{"formula": "PtTeCl2", "sg": "P21/m", "xc": "rVV10", "energy of formation [eV per atom]": -0.59}
{"formula": "Ni4AlAs3", "sg": "P-6m2", "xc": "DFT (LDA)", "remark": "doubtful: it includes the strain energy of another functional's geometry", "energy of formation [eV per atom]": -0.38}
{"formula": "NbW3", "sg": "Immm", "xc": "DFT (r2SCAN)", "energy of formation [eV per atom]": -0.06}
{"formula": "Ti2SiN", "sg": "P63/mmc", "xc": "DFT (r2SCAN)", "energy of formation [eV per atom]": -1.32}